| compound | symmetry | method | D(E) averaged from about 0.4 eV below to about 0.4 eV above EF [states/eV per atom] |
|---|---|---|---|
| B2 VRu | Pm-3m | optB86b-vdW | 1.644 |